SiO2 on InGaZnO4 (both amorphous), O atom (bonded to 2 In at 1.97 to 2.01 Å and 1 Zn at 1.98 Å; 3.7 Å from the defect's centre; 1.0 Å into the amorphous InGaZnO4 from the interface) at an O vacancy with added H (charge +2; spin moment 1 μB; 1.4 Å into the amorphous InGaZnO4 from the interface) in a stack
functional: PBEsol ΔSCF on HSE06 geometries
remark: atoms' shifts narrowly missed their lab check; one small model of the interface; includes a wider rearrangement of the stack; atoms move off their sites; the passivant doesn't stay bonded at the defect
initial-state part of the O 1s shift (relative to the same atom without the defect): 0.29 eV
final-state (screening) part of the O 1s shift (relative to the same atom without the defect): 0.00 eV

α-quartz SiO2 (P3221), As on Si's site next to interstitial O, charge +1, atom: O with 1 O at 1.48 Å and 1 As at 1.73 Å, part of the defect
functional: r²SCAN ΔSCF
remark: such values missed their lab check
initial-state part of the O 1s shift (relative to the perfect crystal): 4.07 eV

hydroxylated (-111) surface of monoclinic HfO2 with 2.3 terminal and 2.3 bridging OH groups per nm², O atom (bonded to C, and to Hf of the surface; O-C 1.18 Å, O-surface Hf 2.43 Å) of intact adsorbed CoCp(CO)2, θ = 0.76 nm⁻²
functional: r²SCAN ΔSCF on r²SCAN+rVV10 geometries
remark: not checked against measurements; a bond of the surface opens
initial-state part of the O 1s shift (relative to O bonded to C in gaseous CoCp(CO)2): 0.40 eV

bare, unpassivated amorphous InGaZnO4, surface O atom (bonded to 3 Zn, and to N of the adsorbate; 1.7 Å below the adsorbate-free surface's top heavy atom) beside reacted NF3 (split into NO (with O from the slab, on O), F (on In and Zn) and 2 × F (on Ga)), θ = 0.86 nm⁻²
functional: r²SCAN ΔSCF on r²SCAN+rVV10 geometries
remark: its lab check passed, but had no case like this; one small patch, and a learned potential made the glass; other products may be lower
initial-state part of the O 1s shift (relative to the substrate's own line): 1.60 eV

SiO2 on Si(001) (model 4), O atom (bonded to 2 Si at 1.63 to 1.64 Å with an angle of 138°; 3.2 Å from the defect's centre; 0.1 Å into the Si from the interface) at a Si dangling bond (backed by three Si, a centre of the Pb family) (charge 0; spin moment 1 μB; 1.3 Å into the Si from the interface) in a stack
functional: PBEsol ΔSCF on HSE06 geometries
remark: atoms' shifts narrowly missed their lab check; one small model of the interface; includes this model's interface dipole
initial-state part of the O 1s shift (relative to the mean line inside the amorphous SiO2 without the defect): 0.15 eV
final-state (screening) part of the O 1s shift (relative to the mean line inside the amorphous SiO2 without the defect): -1.32 eV

bare Si(100) in the p(2×2) buckled-dimer reconstruction, O atom (bonded to C, and to Si of the surface; O-C 1.31 Å, O-surface Si 1.83 Å) of intact adsorbed Cr(CO)6, θ = 0.85 nm⁻²
functional: r²SCAN ΔSCF on r²SCAN+rVV10 geometries
remark: not checked against measurements
initial-state part of the O 1s shift (relative to O bonded to C in gaseous Cr(CO)6): -0.24 eV

SiO2/Si0.5Ge0.5(001) stack with the Si0.5Ge0.5 coherently strained to silicon, O atom (bonded to 2 Si at 1.61 to 1.63 Å with an angle of 167°; 1.6 Å from the defect's centre; 0.4 Å into the amorphous SiO2 from the interface) at a Si dangling bond (backed by one Ge, one O and one Si) (charge 0; spin moment 1 μB; 0.7 Å into the Si0.5Ge0.5 from the interface) in a stack
functional: PBEsol ΔSCF on HSE06 geometries
remark: atoms' shifts narrowly missed their lab check; one small model of the interface; the alloy is an ordered stand-in
initial-state part of the O 1s shift (relative to the same atom without the defect): 0.17 eV
final-state (screening) part of the O 1s shift (relative to the same atom without the defect): -0.22 eV

β-gallia (C2/m), oxygen-oxygen pair (O_i–O_i), charge +2, on the O site with 3 Ga at 1.84 to 1.94 Å, atom: O with 2 O at 1.42 to 1.44 Å and 1 Ga at 2.15 Å, part of the defect
functional: r²SCAN ΔSCF
remark: such values missed their lab check
initial-state part of the O 1s shift (relative to the mean over O's sites in the perfect crystal): 6.03 eV

o-phase Hf0.5Zr0.5O2(100) on an amorphous SiO2 layer, O atom (bonded to 1 Si at 1.68 Å, 1 Zr at 2.06 Å and 1 Hf at 2.26 Å; 2.1 Å from the defect's centre; 0.1 Å into the amorphous SiO2 from the interface) at an O vacancy (charge -1; spin moment 1 μB; 0.3 Å into the orthorhombic Hf0.5Zr0.5O2 from the interface) in a stack
functional: PBEsol ΔSCF on HSE06 geometries
remark: atoms' shifts narrowly missed their lab check; one small model of the interface; the alloy is an ordered stand-in
initial-state part of the O 1s shift (relative to the same atom without the defect): -0.41 eV
final-state (screening) part of the O 1s shift (relative to the same atom without the defect): -0.40 eV

bare Mo(110), O atom (bonded to Ru) of intact adsorbed RuO4, coverage 0.89 per nm²
functional: r²SCAN ΔSCF on r²SCAN+rVV10 geometries
remark: not checked against measurements; partly dissociated, with a bond stretched by over 18%; at best metastable, as a reacted form is lower
initial-state part of the O 1s shift (relative to O bonded to Ru in gaseous RuO4, after adding the adsorbate-free surface's work function): -1.10 eV

HfO2 on SiO2 (both amorphous), O atom (bonded to 3 Hf at 1.97 to 2.09 Å; 3.8 Å from the defect's centre; 3.2 Å into the amorphous HfO2 from the interface) at an O vacancy (charge +1; spin moment 1 μB; 5.5 Å into the amorphous HfO2 from the interface) in a stack
functional: PBEsol ΔSCF on HSE06 geometries
remark: atoms' shifts narrowly missed their lab check; one small model of the interface
initial-state part of the O 1s shift (relative to the mean line inside the amorphous HfO2 without the defect): -0.07 eV
final-state (screening) part of the O 1s shift (relative to the mean line inside the amorphous HfO2 without the defect): 0.03 eV

adsorbate-free Ru(0001), O atom (in C9H9O3Ru; bonded to C; one of 3 alike) of the adsorbed product of the step Ru(dmbd)(CO)3 → C9H9O3Ru* + H* (Ru(dmbd)(CO)3 dissociates at a C-H bond of one of the diene's methyls; dmbd = 2,3-dimethylbutadiene), θ = 0.99 nm⁻²
functional: r²SCAN ΔSCF on r²SCAN+rVV10 geometries
remark: not checked against measurements; the product may have lower forms
initial-state part of the O 1s shift (relative to O bonded to C in gaseous Ru(dmbd)(CO)3, after adding the adsorbate-free surface's work function): 1.20 eV

β-Si3N4(0001) with 6.0 NH2 and 6.0 NH per nm², O atom (in O2; bonded to O, and to Si of the surface; accepting an H bond from N) of reacted O3 (split into O2 (on Si) and H2NO (with NH2 from the slab, with no bond to the surface)), coverage 0.67 per nm²
functional: r²SCAN ΔSCF on r²SCAN+rVV10 geometries
remark: not checked against measurements; other products may be lower
initial-state part of the O 1s shift (relative to O bonded to O in gaseous O3): -2.66 eV

Al2O3-on-Al0.25Ga0.75N heterostructure with (0001) substrate orientation, O atom (bonded to 3 Al at 1.75 to 1.89 Å; 5.3 Å from the defect's centre; 3.4 Å into the amorphous Al2O3 from the interface at the Ga face (0001) of Al0.25Ga0.75N) at an O vacancy (charge +1; spin moment 1 μB; 4.8 Å into the amorphous Al2O3 from the interface at the Ga face (0001) of Al0.25Ga0.75N) in a stack
functional: PBEsol ΔSCF on HSE06 geometries
remark: atoms' shifts narrowly missed their lab check; one small model of the interface; the glass has partly ordered; atoms move off their sites
initial-state part of the O 1s shift (relative to the same atom without the defect): 0.44 eV
final-state (screening) part of the O 1s shift (relative to the same atom without the defect): 0.11 eV

clean RuAl(110), O atom (bonded to C) of intact adsorbed Co(CO)3(NO), θ = 1.00 nm⁻²
functional: r²SCAN ΔSCF on r²SCAN+rVV10 geometries
remark: not checked against measurements; at best metastable, as a reacted form is lower
initial-state part of the O 1s shift (relative to O bonded to C in gaseous Co(CO)3(NO), after adding the adsorbate-free surface's work function): -0.50 eV

SiO2 on Si3N4 (model 2), O atom (bonded to 2 Si at 1.69 to 1.70 Å with an angle of 115°; 2.3 Å from the defect's centre; 2.1 Å into the amorphous Si3N4 from the interface) at a Si dangling bond (backed by three N) (charge 0; spin moment 1 μB; 2.3 Å into the amorphous Si3N4 from the interface) in a stack
functional: PBEsol ΔSCF on HSE06 geometries
remark: atoms' shifts narrowly missed their lab check; one small model of the interface; includes this model's interface dipole
initial-state part of the O 1s shift (relative to the mean line inside the amorphous SiO2 without the defect): 0.20 eV
final-state (screening) part of the O 1s shift (relative to the mean line inside the amorphous SiO2 without the defect): -0.93 eV

a-Al2O3 (7.2 OH/nm²), O atom (bonded to O and Al of the surface) of reacted atomic O (turned into HO2 (with OH from the slab, on Al)), θ = 0.90 nm⁻²
functional: r²SCAN ΔSCF on r²SCAN+rVV10 geometries
remark: one small patch, and a learned potential made the glass; the surface is metastable, as it has a lower form; other products may be lower
initial-state part of the O 1s shift (relative to the substrate's own line): 0.68 eV

nitrided SiO2 on the (0001) and (000-1) faces of 4H-SiC, O atom (bonded to 1 H at 0.97 Å and 1 Si at 1.60 Å with an angle of 125°; bonded to the added H; 1.2 Å into the amorphous SiO2 from the interface at the C face (000-1) of 4H-SiC) at interstitial H (charge 0; spin moment 1 μB; 1.0 Å into the amorphous SiO2 from the interface at the C face (000-1) of 4H-SiC) in a stack
functional: PBEsol ΔSCF on HSE06 geometries
remark: atoms' shifts narrowly missed their lab check; one small model of the interface; the H stays a proton, with its electrons on the stack's own atoms
initial-state part of the O 1s shift (relative to the mean line inside the amorphous SiO2 without the defect): 0.03 eV
final-state (screening) part of the O 1s shift (relative to the mean line inside the amorphous SiO2 without the defect): -0.41 eV

bare hexagonal La2O3(0001), surface O atom (bonded to 6 La; 2.0 Å below the adsorbate-free surface's top heavy atom) beside the adsorbed product of the step MoO2Cl2 → MoO2Cl* + Cl*, coverage 0.83 per nm²
functional: r²SCAN ΔSCF on r²SCAN+rVV10 geometries
remark: its lab check passed, but had no case like this; the substrate's O line converged slowly; the product may have lower forms
initial-state part of the O 1s shift (relative to the substrate's own line): -0.13 eV

adsorbate-free Pt(111), O atom (in C9H9O3Ru; bonded to C; O-C 1.15 Å) of the adsorbed product of the step Ru(dmbd)(CO)3 → C9H9O3Ru* + H* (Ru(dmbd)(CO)3 dissociates at a C-H bond of one of the diene's methyls; dmbd = 2,3-dimethylbutadiene), θ = 0.94 nm⁻²
functional: r²SCAN ΔSCF on r²SCAN+rVV10 geometries
remark: not checked against measurements; the program warned about the relaxation's electronic state; the product may have lower forms
initial-state part of the O 1s shift (relative to O bonded to C in gaseous Ru(dmbd)(CO)3, after adding the adsorbate-free surface's work function): 1.32 eV

bare Ge(100) in the p(2×2) buckled-dimer reconstruction, O atom (in ClMoO2; bonded to Mo) of the adsorbed product of the step MoO2Cl2 → MoO2Cl* + Cl*, θ = 0.78 nm⁻²
functional: r²SCAN ΔSCF on r²SCAN+rVV10 geometries
remark: not checked against measurements; the product may have lower forms
initial-state part of the O 1s shift (relative to O bonded to Mo in gaseous MoO2Cl2): -0.30 eV

fluorinated wurtzite ZnO(10-10), with 11.9 F per nm², O atom (in ClMoO2; bonded to Mo) of reacted MoO2Cl2 (split into ClMoO2 (on F, O and Zn) and Cl (on Zn)), coverage 0.75 per nm²
functional: r²SCAN ΔSCF on r²SCAN+rVV10 geometries
remark: not checked against measurements; the surface is metastable, as it has a lower form; other products may be lower
initial-state part of the O 1s shift (relative to O bonded to Mo in gaseous MoO2Cl2): 0.91 eV

clean MgO(100), O atom (bonded to H and O, and to Mg of the surface; donating an H bond to O; one of 2 alike) of intact adsorbed H2O2, θ = 0.71 nm⁻²
functional: r²SCAN ΔSCF on r²SCAN+rVV10 geometries
initial-state part of the O 1s shift (relative to the substrate's own line): 3.24 eV

(2×2) phase of fcc-site O on Ir(111) at 1/4 ML coverage, O atom (bonded to C; one of 6 alike) of intact adsorbed dicobalt hexacarbonyl tert-butylacetylene, θ = 0.98 nm⁻²
functional: r²SCAN ΔSCF on r²SCAN+rVV10 geometries
remark: not checked against measurements; at best metastable, as a reacted form is lower
initial-state part of the O 1s shift (relative to O bonded to C in gaseous CCTBA, after adding the adsorbate-free surface's work function): 1.17 eV